First-principles data

Formula  Symmetry  Functional  Remark  Result
Pb3 U1  Pm-3m  r²SCAN  -  principal EFG component V_zz at the Pb site 42.4 ×10²¹ V/m²; asymmetry parameter of the electric field gradient at Pb 0.00
C10H7Br2NO3S  P-1  r2SCAN+rVV10  -  electron effective mass m* 6.50 m0
Ge2 O4 Sn1  P42/mbc  r2SCAN shifted to the HSE06 gap  -  refractive index for 589 nm light polarised normal to the c axis 2.17; n (E ∥ c, λ = 589 nm) 2.23
Ca2Pt2Cd  Immm  r²SCAN  -  5d-projected electron count per Pt site in the occupied bands 9.4; mean energy of the filled platinum 5d states measured from the Fermi level -3.08 eV; 4d-projected electron count per Cd site in the occupied bands 10; mean energy of the filled cadmium 4d states measured from the Fermi level -9.14 eV
Fe1 O4 Ru1  P21/c  HSE  -  calculated direct gap E_g^dir 1.51 eV
Au2 Rh1 Y1  I-4m2  r²SCAN  -  4d-projected electron count per Y site in the occupied bands 2.2; mean energy of the filled yttrium 4d states measured from the Fermi level -3.02 eV; 4d-projected electron count per Rh site in the occupied bands 8.6; mean energy of the filled rhodium 4d states measured from the Fermi level -1.49 eV; 5d-projected electron count per Au site in the occupied bands 9.6; mean energy of the filled gold 5d states measured from the Fermi level -4.72 eV
In2 Y1 Zr1  P4/mmm  r²SCAN  -  formation energy -0.49 eV/atom
C12H12Cl4CuN2  P-1  r2SCAN+rVV10 shifted to the HSE06 gap  -  n(0) 1.92; high-frequency relative permittivity 3.70; refractive index at a wavelength of 589 nm 2.05; optical birefringence (λ → ∞) 0.561; birefringence Δn at 589 nm 0.732; photon energy at which the direct absorption coefficient reaches 1 μm⁻¹ 2.42 eV
Ga1 Pt6 Y1  P4/mmm  r²SCAN  -  electronic density of states N(E_F) with SO coupling 0.71 per eV per atom
MnP3O9  Cc  HSE  -  calculated direct gap E_g^dir 3.51 eV
Ca7 Ir2 Ni1 O12  R32  r2SCAN+U  -  nickel site moment 1.67 Bohr magnetons; iridium site moment -0.44 Bohr magnetons
Sc4Mg5Hf  P4/mmm  r²SCAN  -  C_abs/V of a small sphere in water (400–700 nm) 21 μm²/μm³; C_abs/V of a small sphere in water (700–1350 nm) 6.3 μm²/μm³
C22H36CdN6O10S4  P-1  r2SCAN+rVV10  -  2p-projected electron count per N site in the occupied bands 2.7; DOS-weighted average of E − E_VBM over occupied N 2p states -6.44 eV; 1s-projected electron count per H site in the occupied bands 0.7; DOS-weighted average of E − E_VBM over occupied H 1s states -5.61 eV; 4d-projected electron count per Cd site in the occupied bands 10; DOS-weighted average of E − E_VBM over occupied Cd 4d states -7.10 eV
Fe1 Mg1 Rh1  P4/nmm  r2SCAN+SOC  -  total spin magnetisation (μ₀M_spin) 0.92 T
RbLiTl2Cl8  R32  r2SCAN+rVV10  -  electron effective mass m* 0.73 m0
ordered K0.25Na0.75CdF3  Im-3  HSE  -  calculated direct gap E_g^dir 5.40 eV; calculated band gap with SOC 5.35 eV
Mg5AgIn2Ga2  P4/mbm  r²SCAN  -  principal EFG component V_zz at the Ag site -3.60 ×10²¹ V/m²; asymmetry parameter of the electric field gradient at Ag 0.00; principal EFG component V_zz at the In site -4.42 ×10²¹ V/m²; asymmetry parameter of the electric field gradient at In 0.12; size of the In NMR quadrupolar coupling C_Q 82.5 MHz; In NQR frequency ν_NQR (highest line) 13.7 MHz
C6H6NO6P  P21  r2SCAN+rVV10  -  b-axis hole effective mass 0.75 m0
Ba5(PO4)3Br  P63/m  r²SCAN  -  energy above the convex hull 0.0 meV per atom; cohesive energy (E_coh) 5.77 eV/atom; density 4.87 g/cm3
barium hafnium sulfide (BaHfS3)  P4/mbm  r²SCAN  -  formation energy -2.13 eV/atom
Ca3 Cu2 Ga4  C2/m  r²SCAN  -  interband ε_2 at 3 eV 8.3; interband ε_2 at 5 eV 5.1
SmHS  P-6m2  r²SCAN  4f levels left out  energy above the convex hull 0.0 meV per atom; density 6.24 g/cm3
MgNiRhZn  F-43m  r²SCAN  -  L* value 81; colour parameter a* -2; b* (CIELAB color) 3; CIELAB chroma 4
In2 Pd1 Rh2 Zn1 Zr3  Amm2  r²SCAN  -  principal EFG component V_zz at the Zn site 1.72 ×10²¹ V/m²; asymmetry parameter of the electric field gradient at Zn 0.57; size of the Zn NMR quadrupolar coupling C_Q 5.08 MHz; Zn NQR frequency ν_NQR (highest line) 1.44 MHz; principal EFG component V_zz at the In site 7.47 ×10²¹ V/m²; asymmetry parameter of the electric field gradient at In 0.70